Calculated properties

compound & space group & system & theory & remark & calculated optical gap [eV] \\
\hline
enargite-type copper thiophosphate & - & r2SCAN-optimized structure & G0W0 and the Wannier-Mott model, for the lowest exciton, which may be dark or indirect & with the binding by the Wannier–Mott model & 2.19 \\
RuIn3 & P42/mnm & r2SCAN-optimized structure & G0W0 and the Wannier-Mott model, for the lowest exciton, which may be dark or indirect & estimated for the indirect exciton, with the direct one at 0.88 eV, and with the binding by the Wannier–Mott model & 0.47 \\